Computed values

At the r2SCAN+U+rVV10 level, CsMgVI6 (C2) shows a V–I nearest-neighbor distance of 2.76 angstrom, a Mg–I nearest-neighbor distance of 2.89 angstrom and a Cs–I nearest-neighbor distance of 3.77 angstrom. At the r2SCAN+rVV10 level, orthorhombic YAsTe (Pnma) shows a nearest-neighbour spacing d(As–As) of 2.60 angstrom, an Y–As nearest-neighbor distance of 3.01 angstrom and an Y–Te nearest-neighbor distance of 3.07 angstrom.